Computed values

Task: estimate the HSE06 on r²SCAN geometries result for an O atom (bonded to 1 Ga and 2 Zn at 1.82 to 1.96 Å) in amorphous InGaZnO4 with a low mass density of 5.24 g cm⁻³ (undefected host, quenched structure no. 7) (remark: such values missed their lab check; a learned potential made the glass).
Answer: C_Q (e²qQ/h) of ¹⁷O 3.76 MHz